First-principles data

compound; symmetry; case; theory; remark; isotropic ²⁹Si hyperfine coupling a [MHz]; axial ²⁹Si hyperfine coupling b (A∥ = a + 2b) [MHz]
4H-SiC; -; oxygen–nitrogen complex (O_i–N_i), 4H polytype, charge 0, spin 1/2, about Cs symmetry, nucleus: Si with 4 C at 1.84 to 1.89 Å, 2.67 Å from the atom with the most spin, mean of 2 alike; DD-PBE0 on HSE06 geometries; "this charge is never the stable one; the isotropic part lacks core polarization"; -87.5; -15.5
Si; -; chromium interstitial defect (Cr_i), charge +1, spin 5/2, about Td symmetry, nucleus: Si with 4 Si at 2.35 to 2.36 Å, 5.95 Å from the atom with the most spin, mean of 12 alike; r2SCAN on HSE06 geometries; the isotropic part lacks core polarization; -1.63; -0.18
beta-Si3N4; P63/m; Mg on Si's site next to O on N's site, charge +1, spin 1, on the N site with 3 Si at a mean 1.74 Å, about C1 symmetry, nucleus: Si with 4 N at 1.72 to 1.74 Å, 4.11 Å from the atom with the most spin, mean of 2 alike; HSE06 hybrid DFT; the isotropic part lacks core polarization; 13.7; 0.12
alpha-quartz SiO2; P3221; Ge on Si's site next to a vacancy of O, charge -1, spin 1/2, about C1 symmetry, nucleus: Si with 4 O at 1.57 to 1.63 Å, 3.27 Å from the atom with the most spin; HSE06 hybrid DFT; "a lower, rearranged state exists; the isotropic part lacks core polarization"; -32.8; -2.50
zinc-blende SiGe; -; boron interstitial defect (B_i), an ordered alloy, charge 0, spin 1/2, about Cs symmetry, nucleus: Si with 4 Ge at 2.40 to 2.46 Å, 5.85 Å from the atom with the most spin; HSE06 hybrid DFT; "this charge is never the stable one; the isotropic part lacks core polarization"; -57.2; -4.02
sinoite (Si2N2O); -; oxygen divacancy (V_O–V_O), charge -1, spin 1/2, about Cs symmetry, nucleus: Si with 3 N at 1.76 to 1.83 Å and 1 Si at 2.44 Å, with the most spin, mean of 2 alike; DD-PBE0 on HSE06 geometries; the isotropic part lacks core polarization; 9.40; -10.1